DFT-r2SCAN run on hexagonal Pd3Mg in P63/mmc finished: atomic volume = 15.3 Å³ per atom
DFT-PBE run on monoclinic Mn3Zr2Sb4 in P2/m finished: atomic volume = 21.4 Å³ per atom